DFT results

Calculations on LaTiGe3 [P63/mmc] with r²SCAN yield a formation enthalpy of -0.8 eV/atom.
Calculations on the AgAlTe₂(110) (I-42d)/SiO₂(100) (I-42d) interface with r²SCAN+rVV10 yield a shortest distance across the interface of 1.71 Å.